With r2SCAN+U, we obtain for CaMn2SnO6 [R3, no. 146] a volume of 11.6 Å³ per atom.